Computed values

Calculations on Zr incorporated on the Al sublattice paired with C incorporated on the N sublattice (Zr_Al–C_N) in wurtzite aluminum nitride [P6_3mc] (charge +1, spin 1/2, about C3v symmetry, nucleus: N with 4 Al at 1.90 to 1.96 Å, 5.08 Å from the atom with the most spin) with r2SCAN on HSE06 geometries (remark: in a test radical the isotropic part was over 25% off the all-electron value) yield an isotropic hyperfine parameter A_iso of ¹⁴N of 1.28 MHz and a ¹⁴N dipolar HFCC A_dip (A∥ = A_iso + 2A_dip) of 0.70 MHz.